Within rev-vdW-DF2, solid Ti(C6H7N2)2(NMe2)2 (C6H7N2 has SMILES CN=c1cccc[n-]1) (molecular crystal, space group Fdd2, 2 formula units per primitive cell) is found to have a mean Ti-N bond length of 2.089 angstrom, a shortest non-bonded C...H distance between molecules of 2.71 angstrom, a nearest H–H distance between neighbouring molecules of 2.20 angstrom and a nearest C–C distance between neighbouring molecules of 3.58 angstrom.